Computed values

r2SCAN meta-GGA predicts that BaAgGe$_{2}$ (Cmcm) has a mean Bader charge (Ba) of 1.31 e, a mean Bader charge (Ag) of -0.32 e and a mean Bader charge (Ge) of -0.50 e.
r²SCAN+U gives RbK2PuI6 (R3) a net moment of 0.5 μB per atom.
r2SCAN meta-GGA predicts that BaYb$_{6}$Si$_{7}$O$_{24}$ (P2$_{1}$/m) has a mean Bader basin volume (Ba) of 25.1 Å³, a mean Bader basin volume (Yb) of 12.6 Å³, a mean Bader basin volume (Si) of 2.8 Å³ and a mean Bader basin volume (O) of 15.5 Å³.
r2SCAN meta-GGA gives Ca$_{2}$IrCu$_{3}$Ga$_{4}$ (P$\bar{4}$m2) an electrons per atom (filled shells, Ga 4p) of 2.6 and a band centre from the Fermi level (filled shells, Ga 4p) of -2.90 eV.